compound & symmetry & functional & remark & mixing enthalpy with respect to I4/mcm SrTiO$_3$ and I4/mcm BaTiO$_3$ [meV per atom] \\
\hline
BST 50/50 & Fm$\bar{3}$m, #225 & PBE+U & doubtful: the cell and its end members may not have kept one structure & 8.250 \\